First-principles data

1. gas-phase ligand-exchange reaction WO2(CH3)Cl + Al(CH3)3 → WO2(CH3)2 + Al(CH3)2Cl: PBE0-D3(BJ)//ωB97X-D3(BJ) (remark: not checked against measurements; the saddle lies below the separated products) ΔH‡ (298 K, singlet path, vs. separated reactants) -51.9 kJ mol⁻¹